At the LC-ωPBE-D3(BJ)/SMD//B3LYP-D4 level, the aqueous cleavage of the Si-O bond of Si(OH)3-OSiH3 (a cluster model of SiO2) by HF with H3PO4 (3 further explicit waters, etchant at 1 mol/L, its parts already together, associative path) (remark: this method missed its lab check; the change with temperature is unreliable) shows a log10 of the Eyring rate per bond in s⁻¹ (80 °C, 1 mol/L of preassociated etchant) of 3.2 and a log10 of the Eyring rate per bond in s⁻¹ (160 °C, 1 mol/L of preassociated etchant) of 2.9.
According to r²SCAN, a native O interstitial complexed with a Si-on-Hf substitution in ferroelectric orthorhombic HfO₂ (most favourable atomic arrangement for each defect charge) (remark: not checked against measurements) has a transition level above valence band (0/-2) of 1.42 eV, a pressure coefficient of the transition level's height above the valence band (0/-2) of 12 meV/GPa and a pressure coefficient of the transition level's depth below the conduction band (0/-2) of -1 meV/GPa.
At the PBEsol (partly with r2SCAN force constants) + T-matrix and Boltzmann transport level, an In-on-Ga substitution in zincblende GaP (neutral charge state) (remark: the same calculation in r2SCAN missed its lab check) shows a lattice thermal conductivity at 300 K (1e17 defects/cm³) of 96.6 W/(m K), a lattice thermal conductivity at 300 K (1e18 defects/cm³) of 94.0 W/(m K), a lattice thermal conductivity at 300 K (1e19 defects/cm³) of 78.7 W/(m K), a lattice thermal conductivity at 300 K (1e20 defects/cm³) of 48.6 W/(m K) and a lattice thermal conductivity at 300 K (1e21 defects/cm³) of 23.3 W/(m K).
At the CCSD(T)//PBE0-D3(BJ) level, the gas-phase reaction Mo(N(CH3)2)4 → MoH(N(CH3)2)3 + CH3NCH2 (remark: not checked against measurements; a ground state's spin is unsure) shows a reaction enthalpy at 298 K of 181.6 kJ/mol.
According to r²SCAN, the V_Al–C complex in Ni₂Al₃ (space group #164) (most stable Al vacancy site, C with 4 Ni and 1 Al neighbors) has a vibrational energy ħω of C in the fixed host (lowest of three modes) of 24 meV, a vibrational energy ħω of C in the fixed host (middle of three modes) of 34 meV and a vibrational energy ħω of C in the fixed host (highest of three modes) of 44 meV.
At the ωB97X-D3(BJ) level, gaseous Mo(CO)3(PMe3)⁺ (doublet, cation of: tricarbonyl(trimethylphosphine)molybdenum) shows a zero-point energy of 3.817 eV.
At the r²SCAN level, Pt in an interstitial position in wurtzite GaN (M_tot = 0 μ_B at q = +2, M_tot = 1 μ_B at q = +1) (remark: such values missed their lab check) shows an emission width at 0 K (electron capture at charge +2) of 0.28 eV.
According to HSE06 on r2SCAN geometries, an O atom (bonded to 2 In and 1 Zn; 3.00 Å from the defect) at an O vacancy holding one H (charge -1; as H on metal; the missing O was bonded to 2 In and 1 Ga; nearest metals Ga at 1.7 Å, In at 1.9 Å, Ga at 3.3 Å, Zn at 3.6 Å and In at 3.7 Å) in InGaZnO₄ (amorphous, low density, 4.75 g/cm³) (remark: such values missed their lab check; a learned potential made the glass; it may ionize in a larger cell; metals trap two of the electrons, and in HSE06 such forms are almost never as stable as charge +1) has a quadrupole coupling C_Q of ¹⁷O of 5.79 MHz.
At the r2SCAN with half a core hole level, an O atom (neighbours Zn at 1.92 Å (which has 4 O), Zn at 1.98 Å (4 O), In at 2.03 Å (5 O)) in amorphous InGaZnO_x (In/Ga/Zn molar ratio 1/3/6) (quench 4, defect-free, rearranged to lower energy, 1 eV broadening, energies calibrated to expt. ZnO peak) (remark: not checked against measurements; a learned potential made the glass) shows a peak cross-section of the O K-edge absorption (1st of 5 peaks) of 0.75 Mb, a peak cross-section of the O K-edge absorption (2nd of 5 peaks) of 0.98 Mb, a peak cross-section of the O K-edge absorption (3rd of 5 peaks) of 0.98 Mb, a peak cross-section of the O K-edge absorption (4th of 5 peaks) of 0.54 Mb and a peak cross-section of the O K-edge absorption (5th of 5 peaks) of 0.45 Mb.
According to r2SCAN-D4//ωB97X-D3(BJ), MoF₅ + Al(CH₃)₂Cl → MoClF₄ + Al(CH₃)₂F (gas-phase ligand exchange) (remark: not checked against measurements) has a reaction enthalpy at 298 K of -25.7 kJ/mol.
According to transition-state theory on optB88-vdW//r2SCAN+rVV10 (no better than guessing on published processes), the initial uptake of RuO4 after the inhibitor ethanol (100 Pa; a layer with a one-molecule gap in each cell wherever it stays) on bare TiN(100) versus amorphous Si3N4 with 4.3 NH2 and 4.3 NH per nm² (precursor at 10 Pa) (remark: r2SCAN+rVV10 missed its lab check on sticking probabilities; first steps on ideal surfaces, not a film's selectivity; one patch of a glass that a learned potential made; the slab has a lower form; this approach missed its lab check on selectivity; uptake on Si3N4 is rough; uptake on TiN(100) is rough) has a log10 of the uptake rate on TiN(100) over that on Si3N4 (150 °C) of 7.9 and a log10 of the uptake rate on TiN(100) over that on Si3N4 (250 °C) of 7.3.
According to LAK, TaSn₂ (space group #70) (r²SCAN geometry, a < b < c setting) has a ballistic conductance per area (across the (111) plane) of 0.408 ×10¹⁵ S/m².
At the PBEsol on rescaled r2SCAN geometries level, the V_Ni–S complex in NiSi (space group #62) (4 Si and 1 Ni around S, counting Ni vacancy formation relative to pure Ni, S supplied by H₂S with loss of H₂) (remark: not checked against measurements) shows a solution energy (without zero-point energy) of 3.52 eV and a solution energy (with zero-point energy from r2SCAN) of 3.43 eV.
According to r2SCAN ΔSCF on HSE06 geometries, a Si atom (bonded to 4 O at 1.57 to 1.81 Å; 0.0 Å from the defect's centre; 4.0 Å into the amorphous SiO2 from the interface) at a Si dangling bond (backed by three O) (charge +1; 4.0 Å into the amorphous SiO2 from the interface) in a stack of SiO₂/Si₀.₇₅Ge₀.₂₅(110) system with the in-plane lattice parameter fixed to that of Si (remark: atoms' shifts narrowly missed their lab check; one small model of the interface; atoms move off their sites; a final state kept from drawing electrons into an empty level; the frozen core made Si's shifts 12% too large in test molecules) has a core-level Si 2p binding-energy shift (relative to the same atom without the defect) of 2.08 eV.
At the r2SCAN on PBEsol geometries level, random vacancies on the Lu sublattice of Al₂Lu (space group #227) (c = 5.9/100 per lattice site, or 18% relative to Lu sites only) shows a rough share of the projected density of states at the Fermi level (on Lu) of 77 % and a rough share of the projected density of states at the Fermi level (on Al) of 23 %.
According to rev-vdW-DF2//r2SCAN+rVV10, the reaction MoO2Cl2 → MoO2Cl* + Cl* at a full inhibitor layer of butylamine (bound by BuNH2 → C4H10N* + ½ H2; 5.9 per nm²) on pristine Mo(110) (lateral cell area: 1.54 nm²) (remark: not checked against measurements; the inhibitors move aside, over an unknown barrier) has a reaction energy (from the separated reactants to the adsorbed products) of -2.33 eV.
At the optB88-vdW//rev-vdW-DF2 level, the reaction CH2C(C)CH2* → CH2C(C)CH* + H* on Al-terminated RuAl(100) precovered with 1.9 tmm per nm² (1.07 nm² cell, tmm: trimethylenemethane) (remark: not checked against measurements) shows a reaction energy (each species adsorbed separately) of 1.35 eV.
According to r²SCAN, Zr in an interstitial position in Ge-I (in the energetically most favorable arrangement on its migration route) (remark: this method missed its lab check) has a lowest principal value of the elastic dipole (positive if it expands the crystal) (charge +2, Fermi level at the valence band top) of 10.6 eV, a middle principal value of the elastic dipole (positive if it expands the crystal) (charge +2, Fermi level at the valence band top) of 10.6 eV and a highest principal value of the elastic dipole (positive if it expands the crystal) (charge +2, Fermi level at the valence band top) of 13.6 eV.
At the rev-vdW-DF2 level, the band of the As-H stretch of AsH2 bonded to Ge (the higher in wavenumber of 2 such; one mode per cell) at the reacting site after the step AsH3(g) → AsH2* + H* (at neighbouring atoms of two dimers in one row (bare Ge and bare Ge)) on silicon (001) (clean, 2x1 reconstruction) (lateral cell size 2.4 nm²) (remark: not checked against measurements; the product may have lower forms) shows an infrared intensity (per cell, field normal to the surface) of 3.4 km/mol.
According to PBEsol, chemical (antisite) disorder in AuAl (space group #11) (long-range atomic order 0.00, ordered limit 1, random limit 0) (remark: the perfect host distorts too; the lattice partly rebuilt itself on relaxing; a cell changed shape, which a film might not allow; not fully relaxed) has a shortest distance from Al to the nearest Al of 2.60 Å, a shortest distance from Al to the nearest Au of 2.44 Å and a shortest distance from Au to the nearest Au of 2.71 Å.
At the r²SCAN level, O substituting for C in a TaC(001)/monoclinic HfO₂(001)/TaC(001) stack (4.4 angstrom beneath interface no. 1 within the electrode, bonding partners 6 Ta, 7.5×10¹³ per square centimetre) (remark: one site in one model; only its sign was checked against measurements) shows a shift of the electron barrier (positive if the effective work function rises) of 0.00 eV.
According to transition-state theory on rev-vdW-DF2//r2SCAN+rVV10, the reaction O-H* + MoCl5 → O-MoCl4* + HCl on amorphous WO3 with 4.1 OH per nm² (a model of tungsten's native oxide) (1.46 nm² cell, gas at 10 Pa) (remark: this method missed its lab check on sticking probabilities; a lower path may exist; one patch of a glass that a learned potential made) has a log10 of the net rate per site in s⁻¹, ignoring competing reactions (150 °C) of -0.3, a log10 of the net rate per site in s⁻¹, ignoring competing reactions (250 °C) of -0.1, a log10 of the net rate per site in s⁻¹, ignoring competing reactions (350 °C) of -0.1 and a log10 of the net rate per site in s⁻¹, ignoring competing reactions (450 °C) of -0.1.
At the PBEsol ΔSCF on r2SCAN+rVV10 geometries level, a C atom (in C2H5; bonded to 2 H and C, and to 2 Ru of the surface) of reacted EtI (split into C2H5 (on Ru) and I (on Ru)) on bare Ru(0001) surface (coverage 0.99 × 10¹⁴ cm⁻²) (remark: its lab check passed, but had no case like this; other products may be lower) shows a core-level C 1s binding energy (from the Fermi level, calibrated to one measured line) of 284.10 eV.
At the HSE06+rVV10 on r2SCAN+rVV10 geometries level, one K atom on defect-free freestanding single-layer 1H-WS₂ (remark: not checked against measurements) shows a barrier to pass through the sheet from where it lands of 11.51 eV.
According to PBEsol (partly with r2SCAN force constants) + T-matrix and Boltzmann transport, a Fe-on-Si substitution in beta-Si₃N₄ (space group #176) (RTA at 300 K, q = -2, S = 4/2, n_def = 1×10²⁰ cm⁻³, without phonon–carrier scattering) (remark: the same calculation in r2SCAN missed its lab check on dopants that give free carriers; the defect's scattering is probably a little low; leaves out scattering by the defect's spin or reorientation; may not be converged in the phonon mesh; this method makes the pure crystal's conductivity far too high; sensitive to a small gap between the defect's levels) has a phonon frequency (below which 50% of the heat is carried) of 2.6 THz and a phonon mean free path (below which 50% of the heat is carried) of 270 nm.
According to scalar-relativistic LDA, an isolated Al⁰–Cu⁰ atom pair (lowest-energy state found, zero impact parameter, as a function of c.m. collision energy) (remark: not checked against measurements) has a distance of closest approach (at 1000 eV) of 0.4506 Å and a distance of closest approach (at 3000 eV) of 0.2991 Å.
According to r2SCAN+rVV10, atomic Cl adsorbed on a free monolayer of h-BN (coverage of 0.74 × 10¹⁴ cm⁻²) has a shortest bond from adsorbate Cl to surface N of 2.54 Å.
At the r²SCAN level, an O atom (bonded to 2 In and 1 Ga; 3.46 Å from the defect) at an O vacancy (charge 0; the missing O was bonded to 2 In and 1 Ga; nearest metals In at 1.7 Å, In at 2.3 Å, Ga at 2.4 Å, Ga at 3.1 Å and Zn at 3.5 Å) in amorphous InGaZnO_x (In/Ga/Zn molar ratio 3/1/2) (remark: such values missed their lab check; a learned potential made the glass; it may ionize in a larger cell) shows a quadrupole coupling C_Q of ¹⁷O of 6.37 MHz and a field-gradient asymmetry η of 0.38.
At the r2SCAN+rVV10//rev-vdW-DF2 level, CH₃NH₂ on the (111) surface of copper (remark: the same calculation in rev-vdW-DF2 missed its lab check on binding energies) shows a harmonic free energy of adsorption at 10 Pa (200 °C) of 0.22 eV, a harmonic free energy of adsorption at 10 Pa (300 °C) of 0.46 eV and a harmonic free energy of adsorption at 10 Pa (400 °C) of 0.69 eV.
According to r2SCAN + Landauer transport, the MoP (41-51) twin boundary (WC type) (remark: this method missed its lab check on pure metals' clean boundaries) has a specific resistance of 3.60 fΩ m², a mean electron reflection probability of 68.7 % and a Landauer conductance per area of 0.1907 ×10¹⁵ S/m².
According to ωB97M(2)//PBE0-D3(BJ), the gas-phase reaction [InCl2(OMe)]2 → 2 InCl2(OMe) (remark: not checked against measurements) has a dissociation enthalpy at 298 K of 241.9 kJ/mol.
At the detailed balance with unit sticking on optB88-vdW//rev-vdW-DF2 level, MeCpH adsorbed on Pt(111) (MeCpH: 1-methylcyclopentadiene) (remark: the same calculation in rev-vdW-DF2 missed its lab check on binding energies) shows a log10 of the desorption rate constant in s⁻¹ (200 °C) of -4.9, a log10 of the desorption rate constant in s⁻¹ (300 °C) of -0.7 and a log10 of the desorption rate constant in s⁻¹ (400 °C) of 2.2.